Crystal	Space group	System	Theory	Remark	Result
Ti6PtAu	Pm-3	-	PET-MAD-S 1.6 (machine-learned potential)	-	formation energy per atom -0.54 eV/atom
Sr4Sb2O	I4mm	uniaxial strain ∥ [001]: +2%, transverse dimensions constant	HSE06 hybrid DFT	-	theoretical energy gap 1.58 eV
W3Ru	Immm	-	optB88-vdW	-	formation energy per atom 0.14 eV/atom
BiAsSeTe2	P2/m	-	TASK	-	average electron effective mass 0.14 m_0
TaNbSiC3	P3m1	-	GGA-PBEsol	-	minimum optical phonon frequency ω_min at the Γ point (imaginary modes negative) 67.30 cm⁻¹
LaLuNb2O8	I-4	-	HSE06 hybrid DFT	-	frequency of the highest optical mode at Γ in the computed cell 826.1 cm⁻¹
Al2PAs	P3m1	-1.2% equibiaxial strain in (0001)	PET-OMAD-S (machine-learned potential)	-	volume per atom 21.3 A^3/atom
BaCaTi2O6	R3	-	AK13	-	average high-frequency dielectric constant 4.410; direction-averaged n(0) 2.100; Δn (ne − no) -0.236
VMoF6	R-3	uniaxial strain ε = +0.75% along [11-20]	HISS	-	maximum local spin moment 2.038 Bohr magnetons; E(ε) − E(0) 0.078 meV per atom; uniaxial stress σ (positive in tension) 0.263 GPa
Na2InPS4	I-42m	-	DD-r²SCANH	-	theoretical Eg^dir 3.759 eV
MgCu4Sn	F-43m	+2% biaxial strain in the (001) plane	DFT-LDA	-	volume per atom 13.9 A^3/atom
TaMoN	P4/nmm	-	PBEsol+DMFT	-	largest screened d-shell local moment in the paramagnetic phase 0.086 Bohr magnetons; max. d-shell μ_inst 1.709 Bohr magnetons; quasiparticle mass enhancement 1.051
Al3BP3Sb	Amm2	-	r2SCAN meta-GGA	-	average electron effective mass 0.37 m_0
PdFeOTe	P4/nmm	-	MACE-MPA-0 (machine-learned potential)	doubtful: this method may have relaxed the cell to another structure than the given one	volume per atom 17.5 A^3/atom
Si3Ge5	P-43m	-	GGA-PBEsol	-	volume per atom 21.6 A^3/atom
CdAl2	Fm-3m	-	LAK	-	density of states within about 0.2 eV of the Fermi energy 0.286 states/eV per atom; Fermi velocity averaged over the Fermi surface 11.34 10⁵ m/s
Sb2Ti4O11	C2/m	-	HSE06 hybrid DFT	-	frequency of the highest optical mode at Γ in the computed cell 946.6 cm⁻¹
Ru2Pt3	R-3m	-	GGA-PBEsol	without LO-TO splitting	highest Γ-point phonon frequency 272 cm⁻¹
BaBiBS4	C2/m	-	GGA-PBEsol	-	average high-frequency dielectric constant 7.523; direction-averaged n(0) 2.743
LaYW2N6	Amm2	-	GGA-PBEsol	-	isotropic aggregate VS 2.876 km s⁻¹; ΘD (elastic) 395.6 K
PdNiP	P-62m	-	r2SCAN meta-GGA	-	D_calc 8.702 g/cc; mean NN distance 2.330 angstrom; unit cell dimension a 5.983 angstrom; c 3.621 angstrom; avg. NN distance at the P site (9 neighbors) 2.439 angstrom
BeMg3SeTe3	P3m1	-	PET-MAD-S 1.6 (machine-learned potential)	-	volume per atom 29.0 A^3/atom
W2Ti2Si3Ge	Pm	-	mBEEF	-	density of states within about 0.2 eV of the Fermi energy 0.459 states/eV per atom
Hf2SnS3Se3	P3m1	-	r²SCAN+D3(BJ)	-	hole conductivity effective mass (directional harmonic mean) 0.286 m_0